Compound, Case, Functional, Remark, Result
amorphous 2:3:1 indium-gallium-zinc oxide, "O atom (bonded to 1 In, 2 Ga and 1 Zn; 3.93 Å from the defect) at interstitial H (charge -1; as a hydroxyl; nearest metals Ga at 2.3 Å, Ga at 2.4 Å, In at 2.7 Å, In at 2.8 Å and In at 3.0 Å)", HSE06 on r²SCAN geometries, "such values missed their lab check; a learned potential made the glass; metals trap two of the electrons, and in HSE06 such forms are almost never as stable as charge +1; includes a lasting rearrangement of the glass", ¹⁷O quadrupolar coupling constant C_Q 2.15 MHz
a shorted capacitor of polar (Pca21) HfO2 (111) between Ru(0001) electrodes, "6 cation planes thick, hcp Ru strained to fit the film, abrupt single-domain model, polarization counted from cubic fluorite, with 1/2 O added and 1/2 H added for each outermost cation at its top interface, polarized toward the top interface", LDA on r²SCAN+rVV10 geometries, not checked against measurements, change in the top electron barrier on going from the stoichiometric to the off-stoichiometric interface 0.03 eV
monoclinic (P21/c) ZrO2 with Al on 6.25% of the cation sites and Ta on 6.25% of the cation sites, "clamped to the polar phase's (001) plane at -2% biaxial strain, in its own lowest orientation, one quasi-random Zr28Al2Ta2O64 cell", r²SCAN+rVV10, -, average Bader charge of Zr 2.67 e
H at the Σ3(112)[1-10] symmetric tilt GB in fcc Al, "interstitial, 1.28 solute atoms per nm²", r²SCAN + Landauer transport, this method missed its lab check on pure metals' clean boundaries; the solute changed the boundary's structure; may not be converged, excess specific resistance relative to the clean boundary 0.010 fΩ m²; resistance-area product 0.348 fΩ m²; 1 − T̄ (T̄ = mean electron transmission probability) 33.0 %; conductance per area from the Landauer formula 0.9488 ×10¹⁵ S/m²
"extra Ge atom in organosilicate glass (SiCOH), CH2 bridge fraction 25%", "charge 0, mean over cells' lowest sites", r2SCAN, this method missed its lab check; the glass is a bond-switching model, NN distance around Ge 1.57 Å
amorphous HfO2 on amorphous SiO2, added O atom (bonded to 1 O at 1.45 Å and 3 Hf at 2.19 to 2.42 Å; 3.4 Å into the amorphous HfO2 from the interface) at interstitial O (charge 0; 3.4 Å into the amorphous HfO2 from the interface) in a stack, r²SCAN ΔSCF on HSE06 geometries, atoms' shifts narrowly missed their lab check; one small model of the interface, O 1s binding energy shift relative to the average inside the defect-free amorphous HfO2 2.27 eV
amorphous In-Zn oxide (In:Zn = 1:1), "O atom (bonded to 1 In and 3 Zn; 2.78 Å from the defect) at an O vacancy with one H 4.6 Å away (charge -1; as H on metal; the missing O was bonded to 3 In and 1 Zn; the metals nearest to the vacant site are In at 1.7 Å, In at 2.3 Å, In at 2.5 Å, In at 2.5 Å and Zn at 3.5 Å)", r2SCAN, "such values missed their lab check; a learned potential made the glass; it may ionize in a larger cell; metals trap two of the electrons, and in HSE06 such forms are almost never as stable as charge +1", ¹⁷O quadrupolar coupling constant C_Q -1.73 MHz; quadrupole asymmetry parameter η 0.47
"Ge at the Mo/TiN coincidence phase boundary, (110) plane of Mo against the N-terminated (111) plane of TiN", "one solute atom per 0.98 nm², matched at 14:13 surface cells, rotated by 0.8°, TiN strained by 0.2% and -2.7%", r2SCAN, "not checked against measurements; an idealized interface, with no sites tried inside the TiN; the fracture surfaces are metastable", "fracture-surface segregation energy of a solute from a substitutional site in bulk Mo to the TiN fracture surface, negative if bound -1.85 eV"